DFT results

At the DD-r2SCANH level, Cs substituting for Rb in RbK4CuO2Se [P4/mmm] (1 in 4) shows a calculated gap between filled and empty levels of 3.923 eV.